Computed values

cubic Ti6Ir7Ga16 in #225 by DFT (r2SCAN) → average Ti Bader charge 1.27 e, average Ir Bader charge -1.63 e, average Ga Bader charge 0.24 e
orthorhombic RbAg2F3 in #59 by DFT (r2SCAN) → average Rb Bader charge 0.89 e, average Ag Bader charge 0.72 e, average F Bader charge -0.78 e
monoclinic NaPaI4 in #12 by r²SCAN+rVV10 → average Na Bader charge 0.86 e, average Pa Bader charge 1.83 e, average I Bader charge -0.67 e
monoclinic YFeGe2O7 in #12 by r²SCAN+U → average Y Bader charge 2.31 e, average Fe Bader charge 1.98 e, average Ge Bader charge 2.50 e, average O Bader charge -1.33 e
Ni2RuPd in P4/mmm by DFT (r2SCAN) → average Ni Bader charge 0.12 e, average Ru Bader charge 0.00 e, average Pd Bader charge -0.25 e
tetragonal GdOsRhSi2 in #119 by DFT (r2SCAN) → average Gd Bader charge 1.67 e, average Os Bader charge -1.63 e, average Rh Bader charge -1.03 e, average Si Bader charge 0.50 e
Pd8Au3 in C2/m by DFT (r2SCAN) → average Pd Bader charge 0.05 e, average Au Bader charge -0.15 e
Ti5VSb2 in P-4m2 by DFT (r2SCAN) → average Ti Bader charge 0.69 e, average V Bader charge 0.04 e, average Sb Bader charge -1.76 e